Calculated properties

crystal & space group & case & method & remark & result \\
\hline
out-diffusion of hydrogen at the stepped (211) surface of rhodium & - & 15.5 at./nm² of adsorbed H (11 per simulation cell), weakest-bound atom migrating from the deeper (2.15–4.3 Å) to the shallower (≤ 2.15 Å) subsurface region, most stable site in each, others as surface spectators & BEEF-vdW on rescaled rev-vdW-DF2 geometries & not checked against measurements & zero-point-exclusive overall barrier height 0.34 eV \\
2H-WSe₂ & - & Ta_W-Va_Se associate, 2H polytype, at the measured lattice, charge -1, atom: Ta with 5 Se at 2.54 to 2.57 Å and 2 W at 3.09 Å, part of the defect & PBEsol ΔSCF on r²SCAN geometries & such values missed their lab check, which had only other elements; the frozen core may make Ta's shifts 10 to 20% too large & Ta 4f core-level shift with respect to Ta_W in the -1 charge state 0.09 eV \\
AlN & - & point defect Co_Al, charge 0, spin 2, about Cs symmetry, nucleus: N with 3 Al at 1.88 to 1.91 Å and 1 Co at 1.93 Å, 1.93 Å from the atom with the most spin, mean of 3 alike & DD-PBE0 on HSE06 geometries & - & isotropic hyperfine parameter A_iso of ¹⁴N 5.44 MHz; ¹⁴N anisotropic hyperfine constant b (A∥ = a + 2b) 1.46 MHz; CQ(¹⁴N) 0.67 MHz; atomic spin population (Voronoi partitioning) 0.198 electrons \\
zinc-blende CdTe & F-43m & Ti on Cd's site, net spin 1 μB at charge +1 and 2 μB at charge 0 & DD-r²SCAN + one-dimensional multiphonon theory with HSE06 coupling & other routes probably dominate; such values missed their lab check badly, and real capture can be far faster & electron capture cross-section σn at 300 K via direct multiphonon emission, defect charge q = +1 before capture 6.1e-24 cm² \\
gaseous InC8H18NO, the monomer of In2(C6H12NO)2(Me)4 (C6H12NO has SMILES CC([O-])=NC(C)(C)C) & - & from the crystal with space group P-1, hypothetical packing copied from the Al analogue & rev-vdW-DF2 & - & lowest harmonic vibrational frequency 31 cm^-1 \\
4H-SiC & P6₃mc & Mg_Si-P_C associate, ground-state configuration in each charge state & HSE06 hybrid DFT & the spin is unsure; not checked against measurements & charge-state +1 relaxation volume, Fermi level pinned to the valence band edge 17.0 Å³; relaxation volume (charge state +1, electron reservoir at the CBM) 17.4 Å³; dE_f/dε_∥ ((001) biaxial strain, tension positive, charge state +1, EF = E_VBM) -569 meV/%; strain derivative of the defect formation energy for uniaxial stress along [100] (tensile strain positive), charge state +1, EF at the VBM, minimum over defect orientations -231 meV/%; max ∂E_form/∂ε for [100] uniaxial stress, tension positive, maximum taken over orientations, charge state q = +1, εF = VBM -214 meV/% \\
diamond (C) & - & Be_C-Mg_C associate, charge 0, spin 1, about C3v symmetry, nucleus: C with 3 C at 1.49 to 1.51 Å and 1 Mg at 2.00 Å, with the most spin, mean of 3 alike & r²SCAN on HSE06 geometries & - & atomic spin population (Voronoi partitioning) 0.420 electrons \\
gas-phase ion-pair formation e⁻ + ZnMe(OAc) → ZnMe⁺ + OAc⁻ + e⁻ & - & - & CCSD(T)//ωB97X-D3(BJ) & not checked against measurements & reaction threshold energy from thermochemistry at 0 K 8.79 eV \\
dissociation of adsorbed SiH₂Cl₂ into adsorbed SiH₂Cl and Cl on the Br-covered, Si-terminated NbSi₂(101̄2) surface (6.5 Br nm⁻²) & - & in-plane cell area 1.53 nm² & harmonic transition-state theory on rev-vdW-DF2 & this method missed its lab check on clean surfaces' barriers; the surface itself rearranges; an adsorbed state may be short-lived; the layer rearranges into a higher form than its reference, and a lower one may exist; only an estimate, as no saddle converged & log10 k_fwd (s⁻¹) at 200 °C -0.6; log10 k_fwd (s⁻¹) at 300 °C 1.4; log10 k_fwd (s⁻¹) at 400 °C 2.7 \\
bare aluminum (111) substrate & - & band of the symmetric C-H stretch of CH3 bonded to N (2 modes per cell) at the reacting site after the step SiMe3* → SiMe2* + Me* (earlier: SiMe3(NMe2) dissociates at its bond to NMe2), in-plane cell area of 1.1 nm² & r²SCAN+rVV10 & such values missed their lab check in r2SCAN+rVV10; the product may have lower forms & ν̃_harm of the band's lowest-wavenumber component 2969 cm^-1; upper end of the band's harmonic frequency range 2973 cm^-1 \\
amorphous InGaZnO_x (In/Ga/Zn molar ratio 2/1/3) & - & O atom (bonded to 1 In and 3 Zn; 2.56 Å from the defect) at an O vacancy (charge 0; the missing O was bonded to 3 In and 1 Zn; nearest metals In at 2.2 Å, In at 2.3 Å, Zn at 2.4 Å, Zn at 3.2 Å and Zn at 3.2 Å) & HSE06 on r²SCAN geometries & such values missed their lab check; a learned potential made the glass; it may ionize in a larger cell; includes a lasting rearrangement of the glass & ¹⁷O quadrupolar coupling constant C_Q 3.04 MHz \\
N-terminated ε-TaN(101̄1) with one Ta atom 3.3 Å below the surface replaced by Ag & - & - & RPBE on rescaled rev-vdW-DF2 geometries & the same calculation in rev-vdW-DF2 missed its lab check on pure metals & E_f(Ag_Ta) with respect to solid Ag and Ta 4.61 eV \\
gaseous CoEt(CO)4 & - & name: tetracarbonyl(ethyl)cobalt & r²SCAN-D4//ωB97X-D3(BJ) & not checked against measurements & vertical detachment energy of the rearranged anion 2.37 eV \\
reaction Ru(cymene)(tmm)* → Ru(cyclo[C(C(CH3)2)CHCHC(CH3)CHCH])(tmm)* + H* on Ru(0001) precovered with 5.0 O per nm² & - & 1.59 nm² cell, cymene: p-cymene, tmm: trimethylenemethane & rev-vdW-DF2 & - & C-H separation at the saddle point for the dissociating bond 1.51 Å; TS imaginary mode frequency with a frozen slab (absolute value) 845 cm^-1; q_ads(TS), net Bader charge 0.00 e; ZPE difference between transition state and initial state -0.20 eV \\
Ge & - & point defect Ag_Ge, S = 1/2 center of roughly Cs symmetry in charge state -2, lattice constants from experiment & r²SCAN on HSE06 geometries & probably depends on the cell's size; sensitive to the k-mesh & N↑ − N↓ summed over all Ag atoms 0.13 electrons; N↑ − N↓ summed over all Ge atoms 0.87 electrons \\
transition state for the gas-phase protolysis reaction GeCl₂I₂ + HI → GeClI₃ + HCl & - & on the singlet surface & ωB97X-D3(BJ) & - & imaginary frequency ν‡ (absolute value) 458 cm^-1; Hirshfeld fragment charge (first reactant) 0.06 e \\
gas-phase oxidative addition Pt(CH3)2(cod) + HF → PtH(CH3)2(cod)F & - & cod: 1,5-cyclooctadiene & ωB97M-V//ωB97X-D3(BJ) & this method missed its lab check on activation energies; a far lower saddle may exist & enthalpic barrier at 298 K from infinitely separated reactants along the singlet reaction path 174.4 kJ mol⁻¹ \\
orthorhombic Sb₂S₃ & - & point defect B_Sb, at the 4c position, 6 × S at ⟨d⟩ = 2.84 Å & HSE06 hybrid DFT & a further charge may be stable; a lower state may be missing & lowest thermodynamically stable charge state -2 e \\
amorphous InGaZnO_x (In/Ga/Zn molar ratio 1/1/2) & - & Zn atom (bonded to 3 O; 3.01 Å from the defect) at an O vacancy holding one H (charge -1; as H on metal; the missing O was bonded to 1 In, 1 Ga and 2 Zn; nearest metals In at 1.7 Å, Zn at 2.1 Å, Zn at 2.2 Å, Ga at 2.6 Å and Ga at 3.5 Å) & HSE06 on r²SCAN geometries & such values missed their lab check; a learned potential made the glass; metals trap two of the electrons, and in HSE06 such forms are almost never as stable as charge +1 & zinc-67 quadrupolar coupling C_Q 54.4 MHz \\
N-vacancy defect near the interface between SiO₂ and GaN(11̄00) & - & 6.2 Å into the GaN from interface 1, total charge +2, reaction: H in the N vacancy → the vacancy + H on a nearby anion & r2SCAN meta-GGA & one path at one site in one model; a higher saddle may be missing; not checked against measurements & forward activation energy 2.18 eV; activation energy of the reverse reaction 0.99 eV \\
ZnO & - & point defect C_O, total magnetic moment 0 μB for q = +6 and 1 μB for q = +5, metastable configuration at q = +6 & HSE06 hybrid DFT & one charge is never the lowest (negative U); an unsure charge correction; one vibration describes it poorly; from an extrapolated curve; such barriers missed their lab check, and real ones can be far lower & electron capture barrier from Marcus theory (initial charge state +6) 0.02 eV; Eb (Marcus), hole capture, q = +5 0.04 eV \\
single interstitial Ge atom in a-Zr₂Al₂O₇ & - & charge state +2, averaged over cells & r2SCAN meta-GGA & a learned potential made the glass & Bader charge of Ge at the start of migration 1.33 e; total spin moment at the initial state (IS) of the hop 0.0 μ_B; closest-atom distance from Ge at the starting site for migration 1.90 Å; distortion energy of the amorphous matrix in the initial state of migration 4.15 eV \\
DMATMS adsorbed on the bare Nb(110) surface & - & associative (non-dissociative) adsorption at 0.81 nm⁻² & r²SCAN+rVV10 & - & d_min(N_ads-Nb_surf) 2.46 Å; largest change in d(Si–N) from the free to the adsorbed molecule 0.081 Å; largest change in d(C–N) from the free to the adsorbed molecule 0.037 Å; largest change in d(C–H) from the free to the adsorbed molecule 0.016 Å \\
bare amorphous Al2O3 & - & etch step CF3I(g) → CF3 (on 1 O) + I (on 1 Al), with the surface's O-Al and O-Al formed, and O-Al parted (CF3I breaking its C-I bond), 1.11 nm² cell & r²SCAN+rVV10 & one patch of a glass that a learned potential made & zero-point vibrational energy (ZPVE) correction to the barrier height from the adsorbed state -0.01 eV; transition-state ZPVE relative to that of the separated reactants 0.00 eV; ΔZPE for reactant adsorption 0.01 eV; ZPE correction to the reaction energy (separated reactants → product) 0.03 eV \\